Formula, Symmetry, Case, Theory, Remark, Result
Cu8Ag4Ni3Co, P3m1, -, LDA, doubtful: it includes the strain energy of another functional's geometry, enthalpy of mixing ΔH_mix from the P3m1 end members CoAgCu2 and NiAgCu2 9.100 meV/atom
SbVS4, P-6m2, -, PBE+D3(BJ), -, DOS within ~0.4 eV of EF 0.509 states/eV per atom; spin polarization near the Fermi level -17.34 %; largest atomic spin magnetic moment 0.783 μ_B
H2CrO2, Cmc2_1, "nanosheet, 1L nanosheet", rVV10, not the ground state, cleaving energy 0.84 J m⁻²
R8 germanium, R-3, "(11-20) facet, H-capped slab of thickness 12.5 Å", PBE, -, film thickness t between the outermost non-hydrogen atom centers 11.99 Å; d_min (non-H atoms only) 2.436 Å